Simulation summary

ordered Si₀.₅Ge₀.₅ [R3̄m], +3% biaxial strain in the (10-10) plane
functional: LDA
energy relative to the unstrained cell: 20.84 meV/atom
mean in-plane stress, positive in tension: 5.064 GPa

MoNiSi [F-43m]
functional: GGA-PBEsol
volume: 14.2 Å³ per atom

zinc blende ZnO, -1.5% biaxial strain in the (111) plane
functional: rigid-ion Morse (force field)
energy relative to the unstrained cell: 4.297 meV/atom
mean in-plane stress, positive in tension: -3.989 GPa

ordered PbS₀.₅Se₀.₅ [P4mm]
functional: LDA
volume: 25.9 Å³ per atom